{"compound": "YSnAs2", "space_group": "P4/mmm", "method": "LDA", "remark": "doubtful: the cell and its end members may not have kept one structure", "mixing enthalpy with respect to Fm-3m SnAs and Fm-3m YAs [meV atom⁻¹]": 108.3}